LDA predicts that ordered PbGeSe₁.₅Te₁.₅ in Cm, #8 has a volume per atom of 26.3 Å³ per atom.

PBE predicts that Sr₂BiTaO₆ in I4/m, #87 has an electron band mass of 0.59 m_e.

HSE06 gives Zn₂NbAsO₇ in C2/m, #12 a calculated Eg of 4.83 eV.

PBEsol gives HfZr₂NbO₈ in Pmm2, #25 (+1% equibiaxial strain in (001)) a lattice constant a of 3.600 Å, a b-axis lattice constant of 3.600 Å, a lattice constant c of 10.17 Å, a theoretical density of 7.331 g cm⁻³, an average distance from each atom to its closest neighbor of 2.072 Å and a shortest Hf–neighbor distance in the first coordination shell of 2.071 Å.